{"formula": "InSb", "case": "zinc incorporated on the indium sublattice (Zn_In)", "xc": "DD-RSH-CAM", "distance from the Zn atom to its nearest neighbour, Sb (charge -1) [Å]": 2.68, "displacement of the Zn atom from the lattice site (charge -1) [Å]": 0.04}